Calculated properties

According to PET-MAD-S 1.6 (machine-learned potential), chalcopyrite CdSiAs2 (space group I-42d) (+2% biaxial strain in the (100) plane) (remark: without LO-TO splitting) has a maximum zone-center phonon frequency (no LO-TO splitting) of 373 cm^-1.

According to MACE-MPA-0 (machine-learned potential), Zr2NbPd (space group P4/mmm) (remark: without LO-TO splitting) has a maximum zone-center phonon frequency (no LO-TO splitting) of 178 cm^-1.

At the r²SCAN level, GdSnN (space group P4/nmm) (at 1 GPa) (remark: without LO-TO splitting) shows a maximum zone-center phonon frequency (no LO-TO splitting) of 533 cm^-1.

According to MACE-MPA-0+D3(BJ) (machine-learned potential), CF5NS2 (space group P-1) (remark: without LO-TO splitting) has a maximum zone-center phonon frequency (no LO-TO splitting) of 1920 cm^-1.

At the SevenNet-0 (machine-learned potential) level, Mg3SSeTe (space group Cm) (remark: without LO-TO splitting) shows a maximum zone-center phonon frequency (no LO-TO splitting) of 305 cm^-1.

According to r²SCAN, VRhZn (space group P4/nmm) (-2% biaxial strain in the (001) plane) (remark: without LO-TO splitting) has a maximum zone-center phonon frequency (no LO-TO splitting) of 352 cm^-1.

At the rVV10 level, LuHI (space group R-3m) (remark: without LO-TO splitting) shows a maximum zone-center phonon frequency (no LO-TO splitting) of 1135 cm^-1.

At the PET-OMat-S (machine-learned potential) level, Mn3Ga (space group Fm-3m) (remark: without LO-TO splitting) shows a maximum zone-center phonon frequency (no LO-TO splitting) of 266 cm^-1.